Simulation summary

eta-Ti3N2 [R-3m], (11-20) surface, 8.9 Å film; DFT-HSE06 (remark: doubtful: it includes the strain energy of another functional's geometry); surface energy: 2.85 J/m²
Hf4InC2As [P-6m2], (11-20) slab, 8.3 Å thick film; BEEF-vdW (remark: doubtful: it includes the strain energy of another functional's geometry); surface energy: 2.15 J/m²
Ba2ZnSn [P21/m], (0 1 0) slab, 14.4 Å thick film; PET-OMat-S (machine-learned potential); surface energy: 0.44 J/m²
Co2ZnGe [P4/mmm], (1 1 0) slab, 8.0 Å thick film; HISS (remark: doubtful: it includes the strain energy of another functional's geometry); surface energy: 1.54 J/m²
Ga5P3As2 [Cm], (010) surface, 7.8 Å film; BEEF-vdW (remark: doubtful: it includes the strain energy of another functional's geometry); surface energy: 0.70 J/m²
Zr2In [P63/mmc], (11-20) slab, 10.0 Å thick film; vdW-DF3-opt1; surface energy: 1.66 J/m²
Pd2Au3Sn2 [C2/m], (0 0 1) slab, 7.7 Å thick film; vdW-DF3-opt2 (remark: doubtful: it includes the strain energy of another functional's geometry); surface energy: 1.07 J/m²
Ca2Au6Sb [P-3m1], (10-10) slab, 5.5 Å thick film; DFT-PBEsol; surface energy: 0.88 J/m²
TaRuFeAl [F-43m], (1 1 0) slab, 4.2 Å thick film; DFT-r2SCAN; surface energy: 2.59 J/m²
Mg2NiSi [P63/mmc], (10-10) slab, 7.1 Å thick film; DFT-PBEsol; surface energy: 1.52 J/m²
CdHg2S3 [Cmc21], (1 0 0) slab, 6.2 Å thick film; DFT-HSE06; surface energy: 0.19 J/m²
Mg6AuBi2 [P-62m], (10-10) surface, 13.2 Å film; r²SCAN+SOC (remark: doubtful: it includes the strain energy of another functional's geometry); surface energy: 0.45 J/m²
MgY2Te4 [C2/m], (0 1 0) slab, 8.5 Å thick film; DFT-PBEsol; surface energy: 0.52 J/m²
Ga3PAs2 [Cc], (0 1 0) slab, 17.8 Å thick film; DFT-HSE06; surface energy: 0.76 J/m²
Mg2Au2Ag3 [C2/m], (100) surface, 8.8 Å film; DFT (LDA) (remark: doubtful: it includes the strain energy of another functional's geometry); surface energy: 1.32 J/m²
Ge2Si5C [Cm], (0 1 0) slab, 7.3 Å thick film; HSEsol (remark: doubtful: it includes the strain energy of another functional's geometry); surface energy: 1.10 J/m²
Pb2SnSeTe2 [P3m1], (11-20) slab, 4.4 Å thick film; optB86b-vdW (remark: doubtful: it includes the strain energy of another functional's geometry); surface energy: 0.37 J/m²
Ga2AlAs3 [C2], (1 0 0) slab, 6.0 Å thick film; DFT-r2SCAN; surface energy: 0.85 J/m²
TiNb4 [C2/m], (0 0 1) slab, 8.3 Å thick film; PET-OMAD-S (machine-learned potential); surface energy: 2.40 J/m²
CsNa2H2F [Immm], (0 1 0) slab, 6.9 Å thick film; PET-MAD-S 1.6 (machine-learned potential); surface energy: 0.29 J/m²
Zr2S [P-3m1], (11-20) slab, 3.5 Å thick film; DFT-r2SCAN; surface energy: 1.69 J/m²
Sr3Au2Sn2 [C2/m], (001) surface, 22.7 Å film; r²SCAN+D3(BJ)-ATM; surface energy: 0.83 J/m²
ordered ZnS0.25Se0.5Te0.25 [R3m], (11-20) slab, 6.0 Å thick film; vdW-DF3-opt2 (remark: doubtful: it includes the strain energy of another functional's geometry); surface energy: 0.46 J/m²
BeZn2Te3 [Imm2], (1 0 0) slab, 10.4 Å thick film; r²SCAN+rVV10 (remark: doubtful: it includes the strain energy of another functional's geometry); surface energy: 0.46 J/m²